Calculated properties

Within r²SCAN, TaRh4Al5 in P4/mmm (substrate: TiN(001)) is found to have a lattice mismatch strain with the TiN(001) substrate at the best simple match of 1.3 %, an epitaxial strain on TiN(001) at the optimal symmetry-conserving lattice match of 1.3 %, an ε_misfit for the best simple lattice match to TiN(001) without symmetry breaking of 1.3 % and a minimum coincidence cell area A_min on TiN(001) for misfit up to 2% of 9.00 Å².